1. Na3Bi2SbTe6 (space group C2/m): r2SCAN+D3(BJ) (remark: doubtful: it includes the strain energy of another functional's geometry) energy of mixing from NaBiTe2 and NaSbTe2 in the R-3m structure 0.791 meV/atom